Calculated properties

r²SCAN+U gives CrMgF5 (Immm) a volume of 12.5 Å^3/atom. r²SCAN predicts that Pt2PdCdO6 (Cmmm) has an elastic modulus c11 of 373 GPa, an elastic modulus c12 of 171 GPa, an elastic modulus c13 of 119 GPa, an elastic modulus c22 of 346 GPa, an elastic modulus c23 of 153 GPa and an elastic modulus c33 of 326 GPa.